First-principles data

CH2NCH2(a) → CH2N(a) + CH2(a) at the Si-terminated WSi2(112) surface, tetragonal polymorph; harmonic transition-state theory on r2SCAN+rVV10//rev-vdW-DF2 (remark: the same calculation in rev-vdW-DF2 missed its lab check on barriers; the surface itself rearranges); lg(k_fwd/s⁻¹) at 200 °C: -7.3; lg(k_fwd/s⁻¹) at 300 °C: -3.7; lg(k_fwd/s⁻¹) at 400 °C: -1.2; base-10 logarithm of the per-site reverse rate constant in s⁻¹ at 300 °C and unit coverages: -5.2
Ta(CH3OH)(NH2)* → Ta(NH2)* + CH3OH* on the N-terminated ε-TaN(10-11) surface; harmonic transition-state theory on optB88-vdW//rev-vdW-DF2 (remark: the same calculation in rev-vdW-DF2 missed its lab check on barriers); lg(k_fwd/s⁻¹) at 200 °C: 6.7; lg(k_fwd/s⁻¹) at 300 °C: 8.0; lg(k_fwd/s⁻¹) at 400 °C: 8.9; base-10 logarithm of the per-site reverse rate constant in s⁻¹ at 300 °C and unit coverages: 6.8
splitting of Mo(CH2CHCH2)(CO)2* into co-products Mo(CH2CHCH2)(CO)* and CO* on the (321) face of molybdenum; harmonic transition-state theory on rev-vdW-DF2 (remark: this method missed its lab check on barriers; the saddle has no imaginary mode on a rigid slab); lg(k_fwd/s⁻¹) at 200 °C: 7.4; lg(k_fwd/s⁻¹) at 300 °C: 8.3; lg(k_fwd/s⁻¹) at 400 °C: 8.9; base-10 logarithm of the per-site reverse rate constant in s⁻¹ at 300 °C and unit coverages: 7.3
RuCl4* + AlCl3* -> AlCl4* + RuCl3* on Al-terminated RuAl (100); harmonic transition-state theory on rev-vdW-DF2 (remark: this method missed its lab check on barriers; close to its periodic image, so may depend on the cell's size); log₁₀(k1/s⁻¹), forward step, per site with θ = 1 for each adsorbed reactant, T = 200 °C: 0.6; log₁₀(k1/s⁻¹), forward step, per site with θ = 1 for each adsorbed reactant, T = 300 °C: 2.7; log₁₀(k1/s⁻¹), forward step, per site with θ = 1 for each adsorbed reactant, T = 400 °C: 4.2